Computed values

compound & space group & system & method & remark & result \\
\hline
NiSbO$_{2}$ & C222$_{1}$ & V$_\text{O}^{×}$ defect, 32-site supercell, all Δμ = 0 relative to the elemental phases & GGA-PBEsol & - & energy of formation 2.19 eV \\
SbAlTe$_{3}$ & P$\bar{1}$ & - & N12-SX & - & calculated largest energy gap near the Fermi level 0.386 eV; calculated gap between the highest occupied and lowest unoccupied levels 0.386 eV \\
LaAu$_{6}$Si$_{2}$ & P4/mmm & V$_\text{Si}^{×}$ defect, cell size N$_{atoms}$ = 36 & BEEF-vdW & - & DOS within ~0.4 eV of E$_{F}$ 0.352 states/eV per atom \\
Sr2PdCu3Sn4 & P-4m2 & neutral Pd-on-Sn antisite (site 2 of 3), 30-atom cell & GGA-PBEsol & - & DOS within ~0.4 eV of E$_{F}$ 0.436 states/eV per atom \\
LaPd2Ga & R-3m & (10-10) surface, 7.6 Å film & r2SCAN+SOC & - & DOS within ~0.2 eV of E$_{F}$ 0.612 states/eV per atom \\
MoCoGa & I4mm & - & GGA-PBEsol & - & total magnetic moment per atom 0.08 μ_B/atom \\
HfZrPtSe6 & P3m1 & P substituting for Se (site 6 of 6), 1 in 24 & HSE06 hybrid DFT & - & calculated largest energy gap near the Fermi level 0.474 eV; calculated gap between the highest occupied and lowest unoccupied levels 0.000 eV \\
BaCaZnTe$_{3}$ & Cmcm & V$_\text{Ba}^{×}$ defect, 36-site supercell, all Δμ = 0 relative to the elemental phases & HSE06 hybrid DFT & doubtful: it includes the strain energy of another functional's geometry & energy of formation 6.48 eV \\
OsOCl$_{2}$ & Immm & two-dimensional (2D) nanosheet, 3 ML & rVV10 & - & cleavage energy 0.38 J/m² \\
InGa$_{4}$P$_{2}$N$_{2}$Sb & Imm2 & - & PET-OMat-S (machine-learned potential) & - & volume per atom 18.9 Å³ per atom \\
FrGaP & Immm & Si$_\text{P}$ defect, 25% Si-doped & r2SCAN meta-GGA & - & unit-cell parameter a 3.962 Å; b 9.575 Å; c-axis length 11.13 Å; mean dopant-site bond length (CN = 2) 2.319 Å; change in average atomic volume 2.048 % \\
ZnCdSi$_{2}$As$_{4}$ & C2 & - & PET-OMat-S (machine-learned potential) & - & volume per atom 23.5 Å³ per atom \\
LaPdAuAg & R3m & - & GGA-PBEsol & - & elastic constant C$_{13}$ 62.59 GPa; elastic constant C$_{33}$ 105.2 GPa; elastic constant C$_{44}$ 25.33 GPa; Poisson's ratio ν$_{H}$ in the Hill approximation 0.373; longitudinal wave velocity of the polycrystalline aggregate 3.359 km/s; shear sound speed (polycrystalline) 1.512 km/s \\
SrSiAs$_{2}$ & - & slab model of the (110) surface, roughly 10 angstroms thick, using the ordered phase's crystallographic axes, outermost arsenic atoms replaced by phosphorus & r2SCAN meta-GGA & - & VBM depth below vacuum 4.31 eV \\
WMoRuIr & Pmmm & V$_\text{Ir}^{×}$ defect, 32-site supercell, all Δμ = 0 relative to the elemental phases & SG4 & doubtful: it includes the strain energy of another functional's geometry & energy of formation 4.16 eV \\
diindium tritelluride (In$_{2}$Te$_{3}$) & R$\bar{3}$c & (0001) surface plane, 10.0 Å thick & r2SCAN+D3(BJ) & doubtful: it includes the strain energy of another functional's geometry & surface energy γ 0.12 J/m² \\